Computed values

We ran rev-vdW-DF2 on tetragonal BiFeO3 and found that its computed electronic band gap is 0.43 eV.